r2SCAN gives rhombohedral ordered Cd0.5Hg0.5Se0.25Te0.75 (R3m) ((0001)-plane biaxial strain: +1.5%) a unit-cell parameter a of 4.650 Å, a unit cell dimension c of 44.11 Å, a D_calc of 6.560 g/cm3, a mean distance to the closest neighbouring atom of 2.786 Å, a smallest first-neighbour distance of tellurium of 2.835 Å and a largest Te–ligand distance in the first coordination shell of 2.848 Å.

PBE+D3 gives monoclinic ordered Ga0.75Al0.25P0.75As0.25 (Cm) ((001)-plane biaxial strain: +1%) a conduction-band effective mass of 0.11 mₑ.

SevenNet-l3i5 (machine-learned potential) gives D019 Ti3Ga an E_f of -0.36 eV/atom.

PET-MAD-S 1.6 (machine-learned potential) predicts that Rh2InGe3 (Fmm2) has a lowest zone-centre optic mode frequency (negative when imaginary) of 76.31 cm-1.